{"formula": "In₄BP₅", "sg": "R3m, rhombohedral", "xc": "MS1", "average volume per atom [Å³/atom]": 23}